Computed values

compound & case & functional & remark & result \\
\hline
N(CH3)2(a) → CH3NCH2(a) + H(a) on the Rh(111) facet & - & RPBE//rev-vdW-DF2 & - & forward activation barrier from the adsorbed reactant 0.53 eV \\
otherwise chlorine-covered, 2×1-reconstructed (001) surface of silicon & reaction Br* + H* → HBr(g) (recombinative desorption) at the two atoms of one dimer (Si-Br and Si-H), cell area 2.36 nm² & r2SCAN+rVV10 & its k-points omit Γ, so the gap may be too wide & slab HOMO energy vs. vacuum before reaction -6.32 eV; position of the initial slab's lowest empty electronic state relative to E_vac -4.47 eV; vacuum-aligned highest occupied eigenvalue of the slab in the final state without any gas-phase product -6.06 eV; slab LUMO energy relative to vacuum after the reaction step (any gaseous product removed) -4.90 eV \\
single Fe atom on freestanding GaSe monolayer with one Se vacancy in the top Se layer & as adsorbed, incident from above & r2SCAN+rVV10 & this method missed its lab check & signed height from the midplane of the layer, positive above 2.56 Å \\
clean TiN (100) facet & reaction Hf(NEtMe)4 → C12H31HfN4* + H* (by C-H scission, on the surface's metal atoms; Hf(NEtMe)4 = tetrakis(ethylmethylamido)hafnium), 1.16 nm² supercell, gas pressure 10 Pa & transition-state theory on r2SCAN+rVV10 & this method missed its lab check on sticking probabilities; assumes that the H is carried off; crowded by its periodic images & log₁₀ of the net reaction rate per surface site (s⁻¹) at 150 °C, side reactions ignored 1.0; log₁₀ of the net reaction rate per surface site (s⁻¹) at 250 °C, side reactions ignored 3.2; log₁₀ of the net reaction rate per surface site (s⁻¹) at 350 °C, side reactions ignored 4.0; log₁₀ of the net reaction rate per surface site (s⁻¹) at 450 °C, side reactions ignored 3.9 \\
amorphous SiO2 with a surface OH density of 4.1 nm⁻² & C atom (in a molecule with no bond to the surface; bonded to H, O and C) of intact adsorbed butanal, coverage = 0.69/nm2 & r2SCAN ΔSCF on r2SCAN+rVV10 geometries & its lab check passed, but had no case like this; one small patch, and a learned potential made the glass; the surface is metastable, as it has a lower form; at best metastable, as a reacted form is lower; less sure, as electrons probably drifted into a level that the hole pulls down & C 1s core ionization energy (relative to the vacuum level of the surface with no adsorbate, calibrated using one experimental peak) 293.86 eV \\
Ge–H bond oxidation in GeH2(GeH3)-H (germanium cluster model) by aqueous H2O2 & 3 extra explicit waters, c(etchant) = 1 mol/L, oxidation in one step & PBE0-D3(BJ)/SMD//B3LYP-D4 & this method missed its lab check; the change with temperature is unreliable; B3LYP-D4 and ωB97M-V disagree, so the saddle may be misplaced; ωB97M-V's barriers for Ge and SiGe are far above those from measured etch rates & log10 of the pseudo-first-order Eyring rate constant per bond in s⁻¹ at 80 °C and 1 mol/L etchant -7.9 \\
gaseous RuH2(PF3)4 & name: dihydridotetrakis(trifluorophosphine)ruthenium & ωB97M-V//ωB97X-D3(BJ) & - & P 3p character of the excess-electron orbital in the relaxed anion 53 %; F 2p character of the excess-electron orbital in the relaxed anion 23 %; P 3s character of the excess-electron orbital in the relaxed anion 11 %; Ru 4d character of the excess-electron orbital in the relaxed anion 8 %; portion of the geometry-optimised anion's extra-electron orbital falling outside the shells occupied in the free atoms 5 %; RMS radius of the excess-electron orbital in the relaxed anion 1.9 Å \\
β-Si3N4(0001) with 6.0 NH2 and 6.0 NH per nm² & F atom (no bond to the surface; accepting 4 H bonds from N) of reacted XeF2 (split into Xe (with no bond to the surface), F (with no bond to the surface) and F (on Si)), coverage 0.67 per nm² & PBEsol ΔSCF on r2SCAN+rVV10 geometries & its lab check passed, but had no case like this; other products may be lower & F 1s core ionization energy (relative to the vacuum level of the surface with no adsorbate, calibrated using one experimental peak) 685.59 eV \\